The (10-10) surface of HfZr2N3 (P-3m1) (11.1 Å film) was studied in rev-vdW-DF2, where its work function equals 4.11 eV.

Within PET-OMAD-S (machine-learned potential), GeMg₂N₄Si (Pc) is found to have a volume of 11.2 Å³ per atom.

Within r²SCAN, a neutral Pt-on-Si antisite in Pt2Pd2GeSi (Pmmm) (24-atom cell) is found to have a mean outward shift of the defect site's first shell of neighbours of 0.137 Å and a largest shift of a host atom of 0.365 Å.

As₂Na₂Pd (Cmcm) was studied in PBE, where its volume equals 23.4 Å³ per atom.

Zn substituting for In in YSc2InN4 (I-4m2) (under -0.75% of biaxial strain in the (001) plane, 1 in 5) was studied in PBEsol (remark: doubtful), where its net spin moment of the cell equals 0.407 μB and its largest spin moment on one atom equals 0.043 μB.

A (110)-oriented surface of AgLi₂Pd (Fm3̄m) (6.3 Å thick film) was studied in PBE (remark: doubtful: it includes the strain energy of another functional's geometry), where its surface energy equals 0.92 J/m².

Within HSEsol, the (0001) surface of beta-Sn3N4 (P63/m) (6.9 Å film) is found to have a calculated smallest direct gap of 1.156 eV. In the lab, bulk Sn3N4 (γ, spinel, Fd-3m) shows a band gap of 1.6 eV (direct, approximate).

Within LDA, a neutral vacant Al site in CuAu-I Ga₀.₅Al₀.₅As (supercell size: 32 atoms) is found to have a mean outward shift of the defect site's first shell of neighbours of -0.269 Å and a largest shift of a host atom of 0.286 Å.